First-principles data

| Compound | Case | Theory | Effective coordination number of Ta | Average length of bonds to Ta [Å] | Effective coordination number of O | Average length of bonds to O [Å] |
|---|---|---|---|---|---|---|
| tetragonal (P42/nmc) Hf0.5Zr0.5O2 with Al on 3.12% of the cation sites and Ta on 3.12% of the cation sites | stress-free, one quasi-random Hf15Zr15AlTaO64 cell | r²SCAN+rVV10 | 5.9 | 2.015 | 3.1 | 2.116 |